Within r2SCAN+rVV10, Ni(111)/LaPO$_{4}$(010) (monazite structure) is found to have an interfacial distance of 1.71 Å.
Within HSE06 + spin-orbit coupling, AlP/In0.3125Ga0.6875P on In0.3125Ga0.6875P(001) is found to have a conduction band offset ΔE$_{c}$ (positive if lower in AlP) of 0.610 eV, a valence band offset ΔE$_{v}$ (positive if lower in In$_{0.3125}$Ga$_{0.6875}$P) of -0.498 eV, a calculated bandgap of AlP of 2.03 eV and a calculated bandgap of In$_{0.3125}$Ga$_{0.6875}$P of 2.14 eV.
the cubic TaN(100)/cubic In$_{2}$O$_{3}$(100) interface was studied in r2SCAN+rVV10, where its d$_{min}$ (film–substrate) equals 1.77 Å.
tetragonal ZnP$_{2}$(001)/monoclinic BiVO$_{4}$(010) was studied in r2SCAN+rVV10 with HSE06 band edges, where its valence band offset ΔE$_{v}$ (positive if lower in BiVO$_{4}$) equals 1.91 eV and its conduction band offset ΔE$_{c}$ (positive if lower in BiVO$_{4}$) equals 0.900 eV.
the tetragonal MoO$_{2}$(100)/cubic SrO(100) interface, fit 2 was studied in r2SCAN+rVV10, where its d$_{min}$ (film–substrate) equals 2.52 Å and its interfacial dipole energy equals 2.26 eV.
Within r2SCAN+rVV10 with HSE06 band edges, cubic BaSe(100)/monoclinic TaON(11-1) is found to have a valence band offset ΔE$_{v}$ (positive if lower in TaON) of 1.38 eV and a conduction band offset ΔE$_{c}$ (positive if lower in TaON) of 0.970 eV.
C2/c PrNbO4(22-1) on Pmn21 AgCd2GaS4(010) was studied in r2SCAN+rVV10, where its ideal work of separation (W$_{sep}$) equals 0.985 J m-2, its d$_{min}$ (film–substrate) equals 2.29 Å and its interfacial dipole energy equals -0.375 eV.
the cubic Nb(111)/orthorhombic PbBr$_{2}$(001) interface was studied in r2SCAN+rVV10 (remark: this method failed a lab check: work of separation), where its ideal work of separation (W$_{sep}$) equals 1.52 J m-2.
Within r2SCAN+rVV10, Fm-3m BaSe(100) on C2/m Sc2Si2O7(010) is found to have an ideal work of separation (W$_{sep}$) of 0.922 J m-2, a d$_{min}$ (film–substrate) of 2.58 Å and an interfacial dipole energy of 0.568 eV.
Within r2SCAN+rVV10 with HSE06 band edges, tetragonal SnO$_{2}$(100)/cubic Si(110), fit 2 is found to have a valence band offset ΔE$_{v}$ (positive if lower in Si) of -2.96 eV and a conduction band offset ΔE$_{c}$ (positive if lower in Si) of -1.22 eV.
the hexagonal Os(0001)/cubic SiC$_{2}$N$_{4}$(111) interface was studied in r2SCAN+rVV10, where its d$_{min}$ (film–substrate) equals 2.17 Å.
Within r2SCAN+rVV10, Ag(001)/Li$_{2}$O(111) (antifluorite structure) is found to have an interfacial distance of 2.31 Å.
a hexagonal Ti(0001) contact to cubic HfO$_{2}$(110) was studied in r2SCAN+rVV10 with HSE06 band edges (remark: this method failed a lab check: a barrier's change between two metals on one substrate), where its electron injection barrier equals 0.783 eV and its hole injection barrier equals 4.65 eV.
a cubic TmIn$_{3}$(100) contact to cubic CsF(100) was studied in r2SCAN+rVV10 with HSE06 band edges (remark: this method failed a lab check: a barrier's change between two metals on one substrate; 4f levels left out), where its electron injection barrier equals 0.821 eV and its hole injection barrier equals 6.52 eV.
Within r2SCAN+rVV10, Fm-3m TbTe(100) on F-43m InAs(100) (remark: this method failed a lab check: work of separation) is found to have an ideal work of separation (W$_{sep}$) of 0.986 J m-2.
Within r2SCAN+rVV10, Pmmn TaNi3(001) on Fd-3m LiZn(111) is found to have an ideal work of separation (W$_{sep}$) of 2.48 J m-2, a d$_{min}$ (film–substrate) of 2.24 Å and a work function difference (TaNi$_{3}$ minus LiZn) of 1.98 eV.
Within r2SCAN+rVV10, the cubic Ta(111)/rhombohedral GaGeTe(0001) interface is found to have a d$_{min}$ (film–substrate) of 2.75 Å and an interfacial dipole energy of -0.652 eV.
a Pt contact to Si(001) was studied in r2SCAN with HSE06 band edges, where its electron injection barrier equals 0.658 eV and its hole injection barrier equals 0.461 eV. Experiment gives Pt on Si a Schottky barrier for electrons of 0.9 eV (300 K, n-type, highest reported value) and a Schottky barrier for holes of 0.25 eV (p-type; thin platinum silicide layer forms at interface).
Within r2SCAN+rVV10, the cubic TaC(100)/TiSi$_{2}$(111) [Fddd] interface is found to have an ideal work of separation (W$_{sep}$) of 1.57 J m-2, a d$_{min}$ (film–substrate) of 1.84 Å and a work function difference (TaC minus TiSi$_{2}$) of -0.907 eV.
SnS2 on In2Se3-oct was studied in r2SCAN+rVV10 with HSE06 band edges (remark: this method failed a lab check: barrier for holes), where its valence band offset ΔE$_{v}$ (positive if lower in SnS$_{2}$) equals 0.487 eV.
a Co$_{3}$Ta gate on a-HfO$_{2}$ was studied in r2SCAN with HSE06 band edges (remark: a learned potential made the glass; doubtful), where its hole injection barrier equals 3.84 eV.
Within r2SCAN+rVV10, the cubic CaF$_{2}$(111)/cubic ZnS(111)A interface, fit 2 is found to have an ideal work of separation (W$_{sep}$) of 0.692 J m-2, a d$_{min}$ (film–substrate) of 2.15 Å and an interfacial dipole energy of -0.810 eV.
the hexagonal Re(0001)/rhombohedral CaSnO$_{3}$(0001) interface was studied in r2SCAN+rVV10 (remark: this method failed a lab check: work of separation), where its ideal work of separation (W$_{sep}$) equals 0.801 J m-2.
Within r2SCAN+rVV10 with HSE06 band edges, BN on ZrSe3 is found to have a conduction band offset ΔE$_{c}$ (positive if lower in ZrSe$_{3}$) of 3.51 eV.
a cubic Ca(111) contact to rhombohedral KLaTe$_{2}$(10-14) was studied in r2SCAN+rVV10 with HSE06 band edges (remark: this method failed a lab check: a barrier's change between two metals on one substrate), where its electron injection barrier equals 0.166 eV and its hole injection barrier equals 1.79 eV.
Within r²SCAN, the (011) facet of YTaN$_{2}$ (space group Pnma) is found to have a surface energy of 1.9 J m-2.
Within r²SCAN, AlOF (space group Pmmn) is found to have an average volume per atom of 10 Å³ per atom.
Within r2SCAN+rVV10, the orthorhombic HfGe$_{2}$(021)/monoclinic MgGeO$_{3}$(110) interface (remark: this method failed a lab check: work of separation) is found to have an ideal work of separation (W$_{sep}$) of 0.742 J m-2.
Within r2SCAN+rVV10, the W(100) [Im-3m]/cubic CaO(100) interface (remark: this method failed a lab check: work of separation) is found to have an ideal work of separation (W$_{sep}$) of 1.30 J m-2.
Within r2SCAN+rVV10, the orthorhombic ZnCl$_{2}$(010)/tetragonal MgF$_{2}$(110) interface is found to have an ideal work of separation (W$_{sep}$) of 0.628 J m-2, a d$_{min}$ (film–substrate) of 2.02 Å and an interfacial dipole energy of 0.382 eV.
a hexagonal NbN(10-11) contact to rhombohedral Ba$_{3}$V$_{2}$O$_{8}$(0001), fit 3 was studied in r2SCAN+rVV10 with HSE06 band edges (remark: this method failed a lab check: a barrier's change between two metals on one substrate), where its electron injection barrier equals 0.309 eV and its hole injection barrier equals 5.03 eV.
the orthorhombic Co$_{2}$Si(100)/triclinic CaGe$_{2}$O$_{5}$(10-1) interface was studied in r2SCAN+rVV10 (remark: this method failed a lab check: work of separation), where its ideal work of separation (W$_{sep}$) equals 2.29 J m-2.